Computed values

compound	symmetry	system	method	maximum local magnetic moment (PBEsol+U+V) [μ_B]
K3V3O8	P-3m1	element: V	PBEsol+U+V (U and V by linear response)	1.54
LiCr2Mo3O12	P-1	element: Mo	PBEsol+U+V (U and V by linear response)	2.52